crystal, functional, remark, result
ThNiSn(110) [F-43m] deposited on Sb2S3(100) [Pnma], r2SCAN+rVV10 with HSE06 band edges, -, band offset VBM(ThNiSn) − VBM(Sb2S3) 1.24 eV; band offset CBM(ThNiSn) − CBM(Sb2S3) -0.31 eV
CdSiAs2(110) [I-42d] deposited on AgAlS2(110) [I-42d], HSE06, this method missed its lab check, band offset VBM(CdSiAs2) − VBM(AgAlS2) 1.05 eV; band offset CBM(CdSiAs2) − CBM(AgAlS2) -0.67 eV